Simulation summary

Compound, Space group, System, Theory, Remark, Result
"amorphous mixed oxide of indium, gallium and zinc in the atomic proportions 1:4:1", -, "Ga atom (neighbours O at 1.85, 1.91, 1.92 and 2.03 Å; H at 1.87 Å; nearest metal Ga at 2.86 Å; 1.87 Å from the defect) at an O vacancy holding two H (charge +1; as H2; the missing O was bonded to 1 In and 2 Ga; nearest metals Ga at 2.1 Å, In at 2.5 Å, Ga at 2.6 Å, Ga at 2.9 Å and Ga at 3.4 Å)", LAK on r²SCAN geometries, a learned potential made the glass; this form is never the stable one in HSE06, s-like net spin within the atom's PAW radius 0.030 electrons; p spin population ρp inside the atom's PAW sphere 0.055 electrons; d contribution to the atomic spin moment inside the PAW sphere 0.017 electrons
delta′-dititanium nitride, #141, structure optimized with r2SCAN, DFT-r2SCAN, -, average Fermi velocity 3.47 ×10⁵ m/s